Task: estimate the r2SCAN + defect scattering theory result for Cu-site W in CuAl [C2/m] (Cu site, Wyckoff position 4i, nearest neighbor Al at 2.49 Å, β = 125°) (remark: not checked against measurements).
Answer: direction-averaged residual resistivity per atomic percent in the dilute limit 40.5 μΩ cm per at.%, a-axis residual resistivity per atomic percent in the dilute limit 48.6 μΩ cm per at.%, residual resistivity increase per at.% of defects along [010], dilute limit 31.4 μΩ cm per at.% and Δρ_0,c per at.% in the dilute limit 39.2 μΩ cm per at.%

Q: What does r2SCAN+rVV10 give for a gain peak (mostly the bend of CH bonded to two C and Ru; the higher in wavenumber of 2 such) in the infrared difference spectrum (after less before, reacting groups only, field normal to the surface, 20 cm-1 line width) of the step O-H* + Ru(EtCp)(dmpd) → O-Ru(EtCp)* + Hdmpd (dmpd = 2,4-dimethylpentadienyl) on α-cristobalite SiO2(101) with a single-silanol density of 4.9 nm⁻² (1.6 nm² supercell) (remark: not checked against measurements; the product may have lower forms)?
A: The increase in infrared intensity per cell (equivalent single line of the same height) is 2.5 km/mol.

Q: What does dielectric-dependent range-separated hybrid r2SCAN give for free-standing 1T-SnSe2 monolayer with H at the Se site (remark: a shallow level, mostly set by the cell's size; depends on the cell's size; such values missed their lab check)?
A: The (+/0) charge transition level above the VBM is 1.63 eV, the (+/0) charge transition level below the CBM is 0.73 eV and the (+1/0) transition level referenced to vacuum is -5.42 eV.

Task: estimate the B2GP-PLYP-D3(BJ)//ωB97X-D3(BJ) result for the gas-phase dissociation W(C2H4)(CO)4 → W(CO)4 + C2H4 (remark: not checked against measurements).
Answer: dissociation energy at 0 K 1.79 eV

Task: estimate the optB88-vdW//r2SCAN+rVV10 result for (cyclopentadienyl)tris(dimethylamido)hafnium adsorbed on a full inhibitor layer of butanethiol (bound by BuSH → C4H9* + S* + ½ H2; 2.7 per nm²) on bare W(110) (1.48 nm² cell) (remark: not checked against measurements).
Answer: ΔE_ads for the molecularly adsorbed state (negative = stable) -1.14 eV

Q: What does LAK on r2SCAN geometries give for an O atom (bonded to 1 In, 2 Ga and 1 Zn at 1.88 to 2.48 Å) in a-In–Ga–Zn–O with cation ratio In:Ga:Zn = 2:1:1 (sample 6, generated by quenching, no defect introduced) (remark: such values missed their lab check; a learned potential made the glass)?
A: The oxygen-17 quadrupolar coupling C_Q is 2.60 MHz.

Task: estimate the DFT-LDA result for Sc-substituted wurtzite AlN (41.7% cation-site substitution) ((0001)-oriented film at -2% epitaxial strain, biaxial, one Al28Sc20N48 special quasirandom structure, uniform switching through the hexagonal layered (h-BN-type) phase) (remark: the same calculation in r2SCAN+rVV10 missed its lab check; real films switch at far lower fields).
Answer: forward-switching intrinsic E_c, from the steepest gradient of the energy–polarization path 22.1 MV/cm and backward intrinsic coercive field (maximum-slope estimate from the switching path) 22.3 MV/cm

Task: estimate the rev-vdW-DF2//r2SCAN+rVV10 result for the reaction C4H10N* + H2 → BuNH2 + H* at a full inhibitor layer of butylamine (bound by BuNH2 → C4H10N* + ½ H2; 6.1 per nm²) on clean Cu(111) surface (1.48 nm² surface unit cell) (remark: r2SCAN+rVV10 missed its lab check on layers' densities and losses; a higher saddle may lie on the way; an unconfirmed saddle; the saddle may be that of another motion).
Answer: ΔE_TS (vs. separated reactants) 0.73 eV and highest barrier measured from an on-path minimum 0.25 eV